Computed values

At the RPBE//rev-vdW-DF2 level, the reaction Ti(N(CH3)2)2Cl2* + H* → Ti(N(CH3)2)2Cl* + HCl* on Si-terminated C49-TiSi2(021) (axes a < c < b) (remark: this method puts whole depositions too far uphill) shows a reaction energy (each species adsorbed separately) of 0.97 eV. According to r2SCAN+rVV10, P42/nmc-phase HfO<sub>2</sub> whose cation sites are 6.25% Y and whose anion sites are 3.12% H (fully relaxed Hf<sub>30</sub>Y<sub>2</sub>O<sub>62</sub>H<sub>2</sub> supercell, one special quasi-random structure) has a mean Bader charge of Y of 2.25 e, a mean Bader charge of Hf of 2.73 e, a mean Bader charge of O of -1.37 e and a mean Bader charge of H of -0.63 e. According to LAK on r2SCAN geometries, CdTe (F-43m) with Sb on 6.25% of the Te sites (9.0×10²⁰ cm⁻³) (periodic array of neutral dopants, at the undoped r2SCAN+rVV10 lattice, no spin-orbit coupling) (remark: not checked against measurements) has a spectral weight kept by the unfolded band (at the Fermi surface) of 61 %, a share of the band on Sb (at the Fermi surface) of 23 % and a share of the band on the replaced atom before doping (at the Fermi surface) of 5.2 %. At the r2SCAN level, single hydrogen atom at an oxygen vacancy site in amorphous In-Hf-Zn oxide, cation ratio In:Hf:Zn = 3:1:2 (12 electron-trapping sites sampled, Fermi level at the CBM) (remark: a learned potential made the glass; not checked against measurements) shows a share of sites whose stable charge is +1 of 100 %. According to LAK on r2SCAN geometries, a Zn atom (bonded to 3 O; to 4 O without the defect; 2.01 Å from the defect) at an O vacancy (charge 0; the missing O was bonded to 2 In and 1 Zn; nearest metals In at 1.7 Å, In at 1.9 Å, Zn at 2.0 Å, Zn at 2.9 Å and Ga at 3.6 Å) in amorphous In-Ga-Zn oxide (In:Ga:Zn = 2:1:2) (remark: such values missed their lab check; a learned potential made the glass) has a quadrupole coupling C_Q of ⁶⁷Zn of 24.9 MHz. According to harmonic transition-state theory on optB88-vdW//rev-vdW-DF2, HCOOH* → HCO* + OH* on the Mo(321) surface with 2.4 (Cp) nm⁻² preadsorbed (periodic surface cell of 1.67 square nanometres) (remark: the same calculation in rev-vdW-DF2 missed its lab check on clean surfaces' barriers; the layer has a lower arrangement that the search missed) has a log10 of the forward rate constant in s⁻¹ (200 °C) of 12.5, a log10 of the forward rate constant in s⁻¹ (300 °C) of 12.7 and a log10 of the forward rate constant in s⁻¹ (400 °C) of 12.8. According to harmonic transition-state theory on optB88-vdW//rev-vdW-DF2, the reaction N2* → 2 N* on Al/Cu-terminated θ-CuAl2(101) (remark: the same calculation in rev-vdW-DF2 missed its lab check on barriers) has a log10 of the forward rate constant in s⁻¹ (200 °C) of 7.0, a log10 of the forward rate constant in s⁻¹ (300 °C) of 7.4, a log10 of the forward rate constant in s⁻¹ (400 °C) of 7.6 and a log10 of the reaction probability per collision from the gas (300 °C) of -4.7. According to PBEsol ΔSCF on r2SCAN+rVV10 geometries, a Cl atom (bonded to Al of the surface) of reacted SiH2Cl2 (split into ClH2Si (on Al and F) and Cl (on Al)) on F/AlN(0001) at θ = 0.75 F per surface Al (at a coverage of 1.00/nm²) (remark: not checked against measurements; the slab has an unscreened polarization field; other products may be lower) has a core-level Cl 2p3/2 binding-energy shift (relative to Cl bonded to Si in gaseous SiH2Cl2) of -2.11 eV. At the RPBE//rev-vdW-DF2 level, the reaction Al(CH3CH(CH2)CH3)2* + ZrBr4* → Al(CH3CH(CH2)CH3)2Br* + ZrBr3* on Al-terminated D023-ZrAl3(110) (remark: further bonds break past the saddle) shows an activation barrier from the separately adsorbed reactants of 0.68 eV. According to r2SCAN, an In atom (bonded to 5 O; to 6 O without the defect; 3.80 Å from the defect) at interstitial H (charge -1; as a hydroxyl; nearest metals In at 2.4 Å, Ga at 2.5 Å, In at 2.8 Å, In at 2.8 Å and In at 3.2 Å) in amorphous oxide with a metal composition of In:Ga:Zn = 2:1:1 (remark: not checked against measurements; a learned potential made the glass; it may ionize in a larger cell; metals trap two of the electrons, and in HSE06 such forms are almost never as stable as charge +1; includes a lasting rearrangement of the glass; without the cell's charged background, about 0.2 eV higher per unit of positive charge; with the core hole its sign may differ) has an initial-state In 1s binding-energy shift (relative to its element's mean in the defect-free film) of 0.10 eV and an initial-state In 1s binding-energy shift (relative to the same atom without the defect) of -0.14 eV. According to r2SCAN, a Ga atom (bonded to 4 O; to 5 O without the defect; 3.35 Å from the defect) at interstitial H (charge +1; as a hydroxyl; nearest metals Ga at 2.3 Å, Ga at 2.4 Å, Ga at 2.6 Å, Ga at 3.3 Å and Ga at 3.3 Å) in amorphous oxide of Ga and Zn in the atomic ratio 2:1 (remark: such values missed their lab check; a learned potential made the glass; the sign means little, as η is near 1) has a quadrupole coupling C_Q of ⁷¹Ga of -19.6 MHz and a field-gradient asymmetry η of 0.95. According to rev-vdW-DF2, free-standing 2H-WSe<sub>2</sub> ML with Ni at one W site and an H atom adsorbed beside it (remark: not checked against measurements) has a binding energy (positive if they attract) (between neutral defects) of 2.09 eV.